crystal & system & functional & remark & result \\
\hline
amorphous SiO2 with 4.1 OH per nm² & bis(ethylcyclopentadienyl)ruthenium adsorbed on a full inhibitor layer of trimethoxy(propyl)silane (bound by Si(nPr)(OMe)3 + H* → SiC5H13O2* + CH4O; 2.8 per nm²), 1.45 nm² cell & transition-state theory on optB88-vdW//r2SCAN+rVV10 & not checked against measurements; one patch of a glass that a learned potential made; the slab has a lower form; with estimated vibrations & Arrhenius activation energy of molecular desorption at 250 °C 0.74 eV; 150 °C rate constant for desorption as the intact molecule, as log10(k/s⁻¹) 9.4; 250 °C rate constant for desorption as the intact molecule, as log10(k/s⁻¹) 11.1; 350 °C rate constant for desorption as the intact molecule, as log10(k/s⁻¹) 12.2 \\
clean ruthenium (0001) surface & HfCl4 adsorbed on a full inhibitor layer of hexanethiol (bound by HexSH → C6H13S* + ½ H2; 5.7 per nm²), less one molecule per cell,, 1.57 nm² cell & transition-state theory on r2SCAN+rVV10 & not checked against measurements; with estimated vibrations & Arrhenius activation energy of molecular desorption at 250 °C 0.42 eV; log₁₀ of the Arrhenius prefactor for desorption of the intact molecule, in s⁻¹, at 250 °C 16.5; 150 °C rate constant for desorption as the intact molecule, as log10(k/s⁻¹) 11.5; 250 °C rate constant for desorption as the intact molecule, as log10(k/s⁻¹) 12.5; 350 °C rate constant for desorption as the intact molecule, as log10(k/s⁻¹) 13.1 \\
a-Si$_3$N$_4$ with 4.3 NH$_2$/nm² and 4.3 NH/nm² & MoCl5 adsorbed on a full inhibitor layer of benzotriazole (bound by benzotriazole + NH2* → C6H4N3* + NH3; 3.4 per nm²), less one molecule per cell,, 1.16 nm² cell & transition-state theory on HSE06-D3(BJ)//r2SCAN+rVV10 & not checked against measurements; one patch of a glass that a learned potential made; the slab has a lower form; with estimated vibrations & Arrhenius activation energy of molecular desorption at 400 °C 1.38 eV; 250 °C rate constant for desorption as the intact molecule, as log10(k/s⁻¹) 5.7; 400 °C rate constant for desorption as the intact molecule, as log10(k/s⁻¹) 8.7; 550 °C rate constant for desorption as the intact molecule, as log10(k/s⁻¹) 10.6 \\